We ran HSE06 hybrid DFT on Hg2Zn2Se3Te (C2) (same cell size and shape as Cd2Zn2Se3Te) and found that its theoretical bandgap energy is 0.98 eV.
We ran v2-sregTM on V2GaGe (P63/mmc) and found that its theoretical bandgap energy is 0.00 eV.
We ran HSE06 hybrid DFT on AgCuZnGeTe4 (I-4) (+1% biaxial strain in the (001) plane) (remark: doubtful) and found that its theoretical bandgap energy is 0.34 eV.
We ran HSE06 hybrid DFT on Ag2B2SSe3 (P1) (P1 configuration, 42% heteroatomic pairs) and found that its theoretical bandgap energy is 2.67 eV.
When V2CSb (P63/mmc) (+4.5% biaxial strain in the (0001) plane) is calculated with HISS+SOC, the theoretical bandgap energy is 0.00 eV.
When Mg3Sn2ZnO6 (P4mm) (pressure: 1.5 GPa) is calculated with DD-r²SCANH, the theoretical bandgap energy is 3.13 eV.
When MnFe3Pd3Ni (Pmm2) is calculated with PBEsol+DMFT, the theoretical bandgap energy is 0.00 eV.
When InGaP2 (P3m1) (+3% biaxial strain in the (0001) plane, other dimensions held) is calculated with DFT (PBEsol), the theoretical bandgap energy is 0.24 eV. Measurements on unstrained Ga0.5In0.5P (alloy, F-43m) find a band gap of 1.85 eV (direct).